Relaxed structures from a DFT study of interstitial O near the interface of Al2O3 on cation-terminated In0.5Ga0.5As(001)

They can include metastable forms and reference structures, such as a clean host or a free molecule. Learned potentials proposed many of the starting structures, and made any amorphous part.

A periodic cell (Al58As48Ga28H2In28O99), relaxed in r2SCAN:
263
Lattice="11.849 0 0 0 11.7451 0 0.4268 0.5867 31.418" pbc="T T T"
Ga 9.029 3.036 0.032
In 0.686 0.076 0.053
In 6.352 5.419 0.083
O 7.451 10.216 0.095
In 11.497 6.328 0.238
O 10.379 11.489 0.439
In 6.07 0.019 0.469
Ga 8.612 8.867 0.637
Ga 2.969 9.074 0.878
As 4.248 4.539 1.524
As 7.595 1.758 1.65
As 10.188 4.59 1.652
As 1.649 1.637 1.847
As 7.326 7.228 1.81
As 1.588 7.345 1.776
As 10.01 10.47 1.902
As 4.396 10.591 2.055
In 5.883 3.238 3.091
In 11.82 3.156 3.137
In 0.094 9.062 3.134
Ga 3.147 5.995 3.19
Ga 8.859 5.993 3.239
Ga 8.841 0.336 3.301
In 5.96 8.906 3.317
Ga 2.998 0.308 3.42
As 1.649 4.583 4.618
As 10.274 7.584 4.592
As 4.43 1.766 4.745
As 10.256 1.756 4.723
As 7.507 4.564 4.714
As 1.608 10.5 4.735
As 7.544 10.483 4.705
As 4.293 7.538 4.76
In 11.907 6.115 6.064
Ga 8.943 9.029 6.137
In 5.964 0.213 6.194
In 11.85 0.246 6.168
Ga 2.989 3.183 6.164
Ga 8.896 3.174 6.203
In 5.957 6.088 6.175
Ga 2.964 9.04 6.205
As 1.634 1.706 7.626
As 4.354 4.632 7.644
As 10.307 4.664 7.595
As 1.607 7.559 7.634
As 7.568 7.583 7.616
As 10.279 10.498 7.63
As 7.564 1.685 7.666
As 4.348 10.505 7.651
Ga 2.998 0.246 9.1
Ga 8.939 0.222 9.113
In 5.968 3.181 9.115
In 11.889 3.189 9.09
Ga 3.003 6.109 9.086
Ga 8.953 6.125 9.069
In 5.968 9.044 9.105
In 11.873 9.04 9.105
As 4.37 1.711 10.571
As 10.314 1.698 10.572
As 1.63 4.677 10.559
As 7.592 4.674 10.551
As 4.383 7.544 10.566
As 10.305 7.554 10.584
As 1.622 10.525 10.556
As 7.575 10.504 10.576
In 6.024 0.287 12.031
Ga 3.005 3.213 11.992
Ga 8.967 3.213 12.008
Ga 2.983 9.023 11.968
Ga 8.932 9.017 12.03
In 11.908 0.242 12.076
In 6.022 6.128 12.072
In 11.917 6.124 12.092
As 4.375 10.488 13.358
As 1.636 1.808 13.482
As 7.611 1.799 13.49
As 4.393 4.637 13.484
As 10.289 10.468 13.495
As 10.34 4.621 13.552
As 1.65 7.631 13.551
As 7.631 7.57 13.581
Ga 3.063 12.012 14.742
Ga 8.983 0.287 14.887
Ga 3.046 6.114 14.931
In 5.979 9.136 14.897
In 5.956 3.186 15.01
In 11.928 3.213 15.112
Ga 9.005 6.053 15.066
In 11.795 8.988 15.063
As 1.6 10.7 16.199
As 4.495 1.456 16.331
As 7.463 10.76 16.307
As 4.497 7.556 16.377
As 10.369 1.573 16.495
As 7.635 4.534 16.529
As 1.773 4.706 16.494
As 10.377 7.428 16.681
Ga 2.907 9.06 17.392
Ga 8.772 9.117 17.499
Ga 3.095 2.914 17.632
In 6.428 6.456 17.789
In 0.448 0.499 18.013
Ga 8.891 2.824 18.001
O 1.538 8.008 18.146
In 6.113 0.403 18.279
In 0.502 6.195 18.307
O 7.394 8.171 18.397
O 1.643 2.136 18.589
O 7.881 1.497 18.933
O 4.381 3.335 18.933
H 9.665 3.714 19.01
O 2.842 10.036 19.068
O 8.784 10.17 19.124
O 3.426 6.024 19.497
O 4.373 0.716 19.595
Al 1.387 8.996 19.58
O 5.763 10.262 19.674
O 0.77 4.642 19.772
Al 4.634 4.84 19.778
O 6.126 5.833 19.787
Al 7.256 9.309 19.764
O 11.54 9.357 19.842
O 11.706 11.783 19.948
Al 1.198 2.972 20.078
Al 10.234 10.662 20.126
Al 4.074 10.8 20.125
O 11.837 6.982 20.475
Al 4.43 2.253 20.579
Al 8.068 1.482 20.756
O 11.518 2.524 20.841
O 6.331 2.207 20.907
O 2.324 8.33 20.928
Al 3.157 6.822 20.977
O 9.632 0.508 21.113
O 2.66 2.945 21.079
O 7.251 8.226 21.205
Al 0.509 5.535 21.255
Al 6.266 6.718 21.35
Al 11.058 8.365 21.346
O 4.817 4.032 21.368
O 9.641 9.576 21.428
O 8.626 3.105 21.512
Al 11.485 0.86 21.624
O 3.235 10.645 21.768
Al 6.777 3.697 21.915
O 7.414 11.936 21.943
Al 10.352 3.303 21.971
O 2.184 5.682 21.987
O 4.615 6.939 21.966
O 4.363 1.205 22.181
O 11.014 4.931 22.247
O 1.3 0.956 22.395
Al 3.133 4.092 22.427
O 6.995 5.452 22.361
Al 2.227 9.267 22.441
O 9.942 7.411 22.463
Al 8.547 8.573 22.509
O 0.412 9.062 22.526
Al 6.045 1.096 22.62
Al 9.062 11.484 22.807
Al 2.917 12.117 22.823
O 10.944 11.448 23.004
O 11.051 2.339 23.286
O 6.604 2.696 23.363
Al 10.33 6.062 23.501
O 1.667 3.767 23.59
O 2.989 8.148 23.605
O 4.232 4.772 23.678
O 8.631 9.972 23.692
Al 1.076 2.086 23.808
Al 3.894 6.591 23.773
Al 11.898 10.255 23.806
O 7.671 7.709 23.858
O 8.926 1.103 24.011
Al 7.34 6.004 24.05
O 1.889 10.377 24.035
O 9.012 5.19 24.257
O 6.228 0.471 24.397
O 2.852 1.313 24.354
O 11.835 6.421 24.392
Al 7.419 1.767 24.603
Al 1.258 5.168 24.664
O 5.373 6.83 24.712
Al 10.354 1.699 24.972
Al 2.521 9.03 25.068
Al 8.286 8.952 25.126
Al 5.099 4.676 25.225
O 6.851 4.796 25.248
O 2.707 5.998 25.189
O 11.104 9.595 25.227
O 12.138 1.515 25.283
O 6.465 9.583 25.45
O 9.569 7.572 25.536
Al 8.559 4.133 25.733
Al 11.514 7.824 25.674
O 10.274 3.374 25.798
Al 3.757 1.495 25.861
Al 5.518 8.17 25.872
Al 6.167 11.264 25.89
O 4.668 3.071 25.966
O 7.898 2.501 26.059
O 1.363 8.375 26.184
O 3.854 8.786 26.182
O 1.095 4.4 26.255
O 9.841 0.542 26.445
O 4.662 11.866 26.571
O 8.722 9.686 26.739
Al 10.402 10.528 26.722
Al 0.791 1.125 26.906
Al 2.678 5.158 26.946
O 4.573 5.429 26.875
Al 11.491 3.724 27.022
Al 9.524 6.612 27.023
O 11.283 6.643 27.007
O 0.367 11.211 27.006
O 2.481 1.496 27.101
O 6.669 7.524 27.121
O 8.742 5.066 27.249
O 7.008 12.034 27.29
Al 8.521 1.283 27.546
Al 2.733 8.133 27.57
Al 4.868 3.749 27.725
O 11.892 2.296 27.985
O 2.048 6.493 27.95
Al 5.651 6.39 28.138
Al 7.878 8.735 28.093
O 3.1 3.858 28.155
O 10.978 9.45 28.19
Al 12.228 6.227 28.41
O 4.312 7.684 28.408
Al 5.431 12.271 28.354
O 4.919 2.203 28.495
O 6.241 4.696 28.49
O 9.069 7.398 28.472
Al 0.552 10.384 28.512
O 8.484 2.683 28.589
O 11.548 4.622 28.576
O 2.135 9.54 28.64
Al 3.111 2 28.707
Al 7.969 4.282 28.73
O 6.456 9.709 28.76
O 3.725 11.955 29.144
O 9.11 12.005 29.113
Al 10.219 8.421 29.474
Al 5.363 8.567 29.528
Al 12.206 3.311 29.634
O 11.708 7.284 29.648
O 8.724 9.432 29.582
Al 7.752 10.904 29.703
O 12 11.681 29.661
O 6.255 7.07 29.801
Al 3.139 10.481 29.772
O 6.398 12.089 29.854
O 1.833 2.189 29.987
Al 10.456 0.768 30.089
O 10.749 2.556 30.483
O 8.278 4.746 30.47
H 4.072 3.515 30.64
O 4.305 9.414 30.609
O 1.141 4.544 30.789
Ga 2.666 3.649 31.268
O 10.457 8.564 31.277
O 2.206 10.682 31.256

A periodic cell (Al58As48Ga28H2In28O99), relaxed in r2SCAN:
263
Lattice="11.849 0 0 0 11.7451 0 0.4268 0.5867 31.418" pbc="T T T"
In 6.554 5.7 0.049
O 7.889 10.592 0.131
In 0.504 0.201 0.157
Ga 9.105 3.231 0.171
Ga 2.678 3.386 0.218
In 11.494 6.648 0.215
In 6.156 0.079 0.467
Ga 2.927 9.21 0.785
Ga 9.024 9.289 0.822
As 4.409 4.796 1.524
As 7.664 1.843 1.669
As 10.305 4.798 1.675
As 1.585 7.511 1.816
As 7.577 7.518 1.768
As 1.741 1.763 1.859
As 10.558 10.812 1.893
As 4.431 10.651 1.988
In 0.074 3.282 3.145
In 5.945 3.31 3.082
Ga 9.036 0.396 3.236
Ga 3.128 6.133 3.192
Ga 8.925 6.131 3.267
In 6.021 9.01 3.284
In 0.12 9.148 3.304
Ga 3.05 0.386 3.4
As 7.656 10.578 4.639
As 4.496 1.838 4.731
As 10.335 1.876 4.715
As 1.723 4.688 4.652
As 7.554 4.669 4.695
As 4.366 7.633 4.739
As 10.337 7.624 4.692
As 1.715 10.588 4.789
In 0.127 6.171 6.137
Ga 8.987 9.115 6.143
In 6.066 0.285 6.151
In 11.919 0.348 6.166
Ga 3.067 3.255 6.168
Ga 8.951 3.265 6.189
In 6.007 6.173 6.175
Ga 3.058 9.122 6.231
As 1.699 1.79 7.636
As 10.353 4.72 7.625
As 7.614 7.663 7.625
As 4.448 10.593 7.649
As 10.337 10.585 7.622
As 7.625 1.766 7.656
As 4.416 4.708 7.651
As 1.686 7.641 7.657
Ga 3.061 0.311 9.095
Ga 8.99 0.294 9.11
In 6.019 3.241 9.116
In 11.936 3.241 9.112
Ga 3.056 6.171 9.103
Ga 8.993 6.193 9.079
In 6.018 9.11 9.126
In 11.918 9.113 9.104
As 4.418 1.772 10.577
As 10.357 1.75 10.588
As 1.675 4.735 10.571
As 7.635 4.732 10.558
As 4.431 7.604 10.581
As 10.35 7.62 10.586
As 1.673 10.589 10.552
As 7.629 10.57 10.583
In 6.058 0.333 12.038
Ga 3.039 3.261 12.003
Ga 8.999 3.262 12.017
Ga 3.014 9.072 11.972
Ga 8.971 9.072 12.038
In 11.946 0.282 12.083
In 6.057 6.173 12.083
In 11.947 6.172 12.097
As 4.404 10.532 13.363
As 1.666 1.849 13.491
As 7.641 1.844 13.498
As 4.425 4.681 13.495
As 10.323 10.513 13.508
As 10.369 4.665 13.56
As 7.664 7.616 13.586
As 1.677 7.676 13.557
Ga 3.081 0.297 14.75
Ga 9 0.322 14.897
Ga 3.064 6.149 14.936
In 5.996 9.165 14.902
In 5.977 3.218 15.019
In 11.937 3.234 15.12
Ga 9.029 6.093 15.074
In 11.813 9.015 15.075
As 1.617 10.726 16.21
As 4.508 1.487 16.337
As 7.473 10.79 16.311
As 4.508 7.587 16.385
As 10.379 1.595 16.516
As 7.659 4.56 16.535
As 1.785 4.728 16.488
As 10.394 7.457 16.692
Ga 2.911 9.081 17.409
Ga 8.774 9.137 17.499
Ga 3.077 2.922 17.63
In 6.426 6.461 17.792
In 0.435 0.482 18.04
Ga 8.888 2.836 18.018
O 1.546 8.022 18.15
In 6.096 0.411 18.285
In 0.525 6.201 18.308
O 7.39 8.184 18.379
O 1.628 2.131 18.581
O 7.866 1.508 18.939
O 4.35 3.343 18.942
H 9.647 3.723 19.04
O 2.821 10.053 19.09
O 8.761 10.188 19.127
O 3.371 6.027 19.508
O 4.356 0.717 19.611
Al 1.372 9.004 19.587
Al 7.234 9.313 19.749
O 5.739 10.262 19.672
O 0.741 4.622 19.761
Al 4.591 4.852 19.783
O 6.079 5.847 19.785
O 11.512 9.341 19.806
O 11.692 11.768 19.985
Al 1.167 2.955 20.071
Al 10.215 10.656 20.132
Al 4.059 10.802 20.148
O 11.831 6.967 20.467
Al 4.4 2.264 20.577
Al 8.039 1.487 20.759
O 11.492 2.502 20.837
O 6.301 2.226 20.908
O 2.305 8.337 20.94
Al 3.117 6.819 20.996
O 9.605 0.5 21.14
O 2.619 2.92 21.082
Al 0.486 5.513 21.243
O 7.222 8.221 21.18
Al 11.037 8.349 21.32
O 4.762 4.039 21.374
Al 6.227 6.723 21.354
O 9.631 9.55 21.411
O 8.596 3.103 21.52
Al 11.455 0.852 21.668
O 3.225 10.635 21.811
Al 6.747 3.696 21.921
O 7.367 11.949 21.933
Al 10.326 3.279 21.96
O 2.148 5.66 21.992
O 4.576 6.922 21.982
O 4.33 1.227 22.185
O 10.988 4.907 22.228
O 1.269 0.924 22.434
Al 3.092 4.07 22.426
O 6.948 5.444 22.354
O 9.924 7.395 22.452
Al 8.525 8.568 22.474
O 0.373 9.081 22.482
Al 2.189 9.255 22.469
Al 6.008 1.103 22.628
Al 8.997 11.518 22.83
Al 2.905 12.127 22.819
O 10.883 11.458 23.08
O 11.044 2.316 23.273
O 6.537 2.71 23.38
Al 10.282 6.021 23.464
O 1.637 3.744 23.597
O 2.894 8.071 23.623
O 4.176 4.722 23.712
O 8.535 9.98 23.651
Al 3.853 6.541 23.793
O 7.634 7.689 23.797
Al 11.832 10.209 23.817
Al 1.081 2.058 23.861
O 8.855 1.197 23.974
Al 7.262 5.999 24.049
O 1.812 10.279 24.086
O 8.959 5.173 24.229
O 6.188 0.464 24.395
O 2.815 1.26 24.381
O 11.764 6.369 24.419
Al 7.343 1.787 24.632
Al 1.217 5.123 24.691
O 5.367 6.787 24.671
Al 10.35 1.705 24.92
Al 2.402 8.917 25.101
Al 8.171 8.924 25.065
O 10.919 9.43 25.099
Al 5.084 4.549 25.226
O 6.828 4.758 25.244
O 2.645 5.99 25.226
O 12.124 1.619 25.362
O 6.346 9.526 25.367
O 9.42 7.511 25.574
Al 8.551 4.15 25.722
Al 11.322 7.731 25.66
O 10.236 3.381 25.801
Al 3.693 1.408 25.914
Al 5.458 8.102 25.855
Al 6.086 11.204 25.86
O 4.661 2.956 25.97
O 7.836 2.523 26.111
O 3.756 8.596 26.177
O 9.749 0.5 26.272
O 1.096 4.301 26.264
O 1.175 8.456 26.314
O 12.123 11.063 26.531
O 8.571 9.704 26.648
Al 10.24 10.494 26.562
O 4.567 11.737 26.554
O 4.582 5.311 26.863
Al 0.736 0.938 26.958
Al 11.512 3.598 27.032
Al 2.671 5.042 26.975
O 11.152 6.542 27.022
O 2.4 1.452 27.146
Al 9.38 6.629 27.086
O 6.625 7.446 27.065
O 6.945 12.035 27.212
O 8.699 5.041 27.281
Al 8.452 1.258 27.367
Al 2.797 7.938 27.599
Al 4.886 3.628 27.744
Al 0.683 9.91 27.768
O 11.537 2.041 27.898
O 1.974 6.394 27.915
Al 7.655 8.836 28.037
O 10.878 9.443 28.014
Al 5.683 6.309 28.142
O 3.133 3.779 28.189
Al 12.157 6.189 28.396
O 4.27 7.444 28.443
O 6.071 9.695 28.437
Al 5.405 12.058 28.388
O 4.937 2.061 28.479
O 6.288 4.593 28.507
O 8.921 7.486 28.484
O 2.182 9.352 28.51
O 8.868 2.688 28.57
O 11.805 4.479 28.635
Al 3.088 1.921 28.776
Al 8.04 4.235 28.762
O 9.226 12.105 28.836
O 0.899 11.504 28.917
Al 10.396 1.64 29.219
O 3.713 11.9 29.176
Al 5.178 8.589 29.448
Al 10.088 8.553 29.387
O 8.526 9.561 29.447
O 11.563 7.264 29.597
Al 2.765 10.565 29.695
O 6.27 7.176 29.757
Al 8.096 11.18 29.792
O 11.661 11.923 29.843
O 6.526 12.014 29.846
O 1.754 2.19 29.968
Al 0.655 3.578 30.029
O 8.337 4.789 30.462
O 4.056 9.419 30.494
O 10.87 2.802 30.592
H 4.159 3.349 30.672
O 1.5 4.73 31.049
O 10.484 8.819 31.134
O 2.066 10.802 31.296

A periodic cell (Al58As48Ga28H2In28O99, charge +1, net moment 1 μB), relaxed in r2SCAN:
263
Lattice="11.849 0 0 0 11.7451 0 0.4268 0.5867 31.418" pbc="T T T"
In 6.415 5.65 0.011
O 1.804 10.148 0.085
Ga 9.065 3.298 0.212
In 11.498 6.604 0.238
O 7.804 10.48 0.2
Ga 2.634 3.326 0.274
In 6.124 0.027 0.475
O 10.593 11.511 0.497
Ga 3.096 9.103 0.826
Ga 8.818 9.081 0.876
As 4.361 4.724 1.552
As 7.643 1.821 1.653
As 10.306 4.79 1.724
As 1.669 1.619 1.817
As 1.653 7.426 1.79
As 7.426 7.356 1.828
As 10.291 10.633 1.994
As 4.487 10.61 2.069
In 0.069 3.192 3.111
In 5.943 3.272 3.09
Ga 3.106 6.055 3.235
In 0.247 9.123 3.216
Ga 8.925 0.42 3.312
Ga 8.915 6.098 3.302
Ga 3.036 0.366 3.383
In 6.025 8.966 3.369
As 10.348 7.67 4.631
As 4.475 1.814 4.732
As 10.317 1.854 4.733
As 1.684 4.614 4.658
As 7.546 4.629 4.717
As 7.632 10.55 4.713
As 4.336 7.58 4.769
As 1.722 10.567 4.796
In 0.097 6.161 6.097
In 6.022 0.273 6.188
In 11.901 0.311 6.166
Ga 3.048 3.218 6.187
Ga 8.938 3.243 6.221
In 5.996 6.135 6.196
Ga 9.006 9.093 6.172
Ga 3.038 9.083 6.254
As 1.684 1.746 7.641
As 10.348 4.715 7.62
As 7.615 7.63 7.624
As 10.339 10.563 7.645
As 7.613 1.735 7.672
As 4.4 4.674 7.661
As 1.659 7.597 7.654
As 4.423 10.56 7.667
Ga 3.044 0.282 9.123
Ga 8.983 0.27 9.135
In 6.008 3.216 9.135
In 11.929 3.224 9.108
Ga 3.042 6.141 9.117
Ga 8.986 6.17 9.097
In 6.017 9.082 9.13
In 11.915 9.079 9.121
As 4.408 1.747 10.585
As 10.353 1.74 10.587
As 1.665 4.707 10.575
As 7.628 4.707 10.562
As 4.423 7.581 10.576
As 10.344 7.596 10.596
As 7.621 10.541 10.589
As 1.662 10.556 10.565
Ga 3.033 3.239 12.02
Ga 8.996 3.245 12.032
Ga 3.01 9.045 11.989
In 6.055 0.31 12.051
In 11.937 0.265 12.093
In 11.942 6.147 12.112
In 6.049 6.153 12.093
Ga 8.965 9.049 12.056
As 4.4 10.51 13.362
As 1.657 1.83 13.493
As 7.637 1.823 13.499
As 4.421 4.661 13.497
As 10.32 10.495 13.509
As 10.364 4.647 13.565
As 7.66 7.591 13.587
As 1.675 7.65 13.561
Ga 3.08 0.28 14.756
Ga 8.998 0.305 14.908
In 5.994 9.148 14.907
In 5.976 3.201 15.031
Ga 3.063 6.126 14.951
In 11.932 3.216 15.135
Ga 9.029 6.077 15.09
In 11.807 8.993 15.084
As 1.613 10.708 16.197
As 4.509 1.466 16.334
As 7.465 10.777 16.306
As 4.515 7.565 16.38
As 10.377 1.577 16.518
As 7.66 4.542 16.537
As 1.785 4.704 16.492
As 10.396 7.439 16.695
Ga 2.92 9.066 17.393
Ga 8.774 9.124 17.497
Ga 3.084 2.899 17.641
In 6.434 6.447 17.798
In 0.446 0.466 18.036
Ga 8.89 2.819 18.03
O 1.544 8.012 18.119
In 6.101 0.398 18.304
In 0.549 6.182 18.33
O 7.392 8.173 18.377
O 1.628 2.115 18.582
O 7.866 1.496 18.943
O 4.365 3.322 18.933
H 9.654 3.713 19.04
O 2.833 10.04 19.062
O 8.764 10.183 19.11
O 3.372 6 19.49
O 4.355 0.706 19.6
Al 1.378 8.995 19.558
O 5.753 10.261 19.66
O 0.739 4.6 19.764
Al 4.598 4.831 19.777
O 6.088 5.826 19.777
Al 7.245 9.302 19.754
O 11.522 9.329 19.789
O 11.697 11.756 19.971
Al 1.171 2.937 20.079
Al 10.218 10.643 20.122
Al 4.062 10.79 20.134
O 11.83 6.943 20.443
Al 4.401 2.24 20.588
Al 8.038 1.472 20.769
O 11.493 2.489 20.845
O 6.298 2.199 20.913
O 2.306 8.312 20.899
Al 3.12 6.795 20.98
O 9.605 0.485 21.125
O 2.632 2.91 21.073
Al 0.479 5.496 21.247
O 7.229 8.209 21.179
Al 6.238 6.708 21.346
Al 11.042 8.328 21.302
O 4.775 4.019 21.364
O 9.634 9.522 21.381
O 8.595 3.086 21.523
Al 11.467 0.836 21.651
O 3.224 10.616 21.773
Al 6.742 3.687 21.921
Al 10.326 3.271 21.971
O 2.148 5.643 21.978
O 4.583 6.899 21.953
O 7.374 11.938 21.95
O 4.32 1.191 22.196
O 10.979 4.899 22.23
O 1.278 0.923 22.425
Al 3.103 4.06 22.42
O 6.954 5.437 22.356
O 9.942 7.383 22.444
Al 2.202 9.234 22.422
Al 8.543 8.552 22.474
O 0.384 9.052 22.469
Al 6 1.083 22.637
Al 9.015 11.512 22.827
Al 2.892 12.073 22.847
O 10.901 11.444 23.04
O 11.047 2.322 23.292
O 6.533 2.699 23.377
Al 10.287 6.023 23.48
O 1.657 3.728 23.589
O 2.93 8.075 23.57
O 8.597 9.969 23.643
O 4.206 4.715 23.688
Al 3.879 6.54 23.785
O 7.665 7.695 23.809
Al 11.854 10.203 23.78
Al 1.086 2.05 23.852
O 8.872 1.177 23.984
O 1.847 10.317 24.02
Al 7.24 6.014 24.057
O 8.957 5.186 24.245
O 6.191 0.464 24.41
O 2.81 1.238 24.401
O 11.785 6.343 24.407
Al 7.354 1.781 24.616
O 5.399 6.819 24.641
Al 1.246 5.12 24.675
Al 10.348 1.714 24.936
Al 2.454 8.949 25.035
Al 8.23 8.942 25.07
Al 5.085 4.5 25.208
O 6.822 4.749 25.241
O 2.688 5.962 25.201
O 11.034 9.508 25.163
O 12.122 1.583 25.352
O 6.415 9.552 25.37
O 9.502 7.558 25.536
Al 11.434 7.749 25.648
Al 8.552 4.165 25.722
O 10.248 3.393 25.825
Al 5.487 8.141 25.826
Al 3.693 1.388 25.932
Al 6.101 11.209 25.881
O 4.662 2.93 25.97
O 7.858 2.519 26.088
O 3.805 8.683 26.114
O 1.283 8.302 26.15
O 9.778 0.508 26.31
O 1.124 4.292 26.25
Al 10.335 10.492 26.635
O 4.59 11.745 26.592
O 8.644 9.713 26.663
O 4.592 5.297 26.826
O 12.136 11.117 26.836
Al 0.725 1.023 26.958
Al 11.529 3.666 27.036
Al 2.69 5.058 26.97
O 11.173 6.579 27.024
O 6.651 7.47 27.038
Al 9.405 6.684 27.055
O 2.4 1.453 27.18
O 6.981 12.025 27.235
Al 8.454 1.253 27.339
O 8.706 5.091 27.266
Al 2.737 7.991 27.491
Al 4.891 3.628 27.736
O 1.993 6.406 27.909
O 11.515 2.098 27.954
Al 7.673 8.883 28.025
Al 5.654 6.336 28.074
O 10.906 9.458 28.144
O 3.152 3.79 28.193
O 4.262 7.488 28.321
Al 0.638 10.178 28.257
Al 12.182 6.25 28.392
O 6.079 9.73 28.412
Al 5.43 12.044 28.424
O 4.96 2.064 28.481
O 8.742 2.757 28.529
O 6.26 4.634 28.501
O 8.917 7.503 28.477
O 2.167 9.322 28.53
O 11.823 4.538 28.623
Al 7.994 4.341 28.746
Al 3.121 1.927 28.789
O 9.35 12.201 28.956
Al 10.203 1.966 29.181
O 3.757 11.911 29.267
Al 10.066 8.527 29.432
Al 5.159 8.596 29.37
O 8.543 9.601 29.444
O 1.064 11.394 29.409
O 11.551 7.251 29.64
O 6.224 7.173 29.719
Al 2.754 10.562 29.766
O 6.608 12.058 29.848
O 1.726 2.257 29.923
Al 8.187 11.224 29.852
Al 0.64 3.652 30.029
O 10.813 2.958 30.542
O 8.29 4.817 30.473
O 4.106 9.385 30.496
H 4.109 3.302 30.706
O 1.482 4.741 31.109
O 10.407 8.74 31.203
In 1.086 0.699 31.272
